r2SCAN gives Au3CuNi2Pt6Ir4 [P1] (at p = 1.5 GPa) a longest center-to-vertex distance in the Pt coordination polyhedron of 2.957 Å and a volumetric change of -0.599 %.

r2SCAN gives Ga3PtY4 [Imm2] a longest center-to-vertex distance in the Pt coordination polyhedron of 3.037 Å.

r2SCAN gives Pt3Ag7 [C2/m] (+1.5% biaxial strain in the (001) plane) a longest center-to-vertex distance in the Pt coordination polyhedron of 2.933 Å and an ε_zz (z normal to the (001) plane) of -1.631 %.

r2SCAN gives NbPt3 [P21/m] (-1.2% biaxial strain in the (010) plane) a longest center-to-vertex distance in the Pt coordination polyhedron of 2.848 Å and an ε_zz (z normal to the (010) plane) of 1.038 %.